{"compound": "reaction TiCpCl3(g) + 7/2 SiH2Cl2(g) → TiSi2(s) + 3/2 SiCl2(g) + 5/2 C2H2(g) + 7 HCl(g)", "method": "optB88-vdW//rev-vdW-DF2", "remark": "this method missed its lab check, putting depositions too far uphill", "electronic contribution to the reaction energy [eV]": 13.87, "Gibbs free energy of reaction at 200 °C and 1 bar partial pressure of each gas [eV]": 9.03, "Gibbs free energy of reaction at 300 °C and 1 bar partial pressure of each gas [eV]": 8.12, "Gibbs free energy of reaction at 400 °C and 1 bar partial pressure of each gas [eV]": 7.20}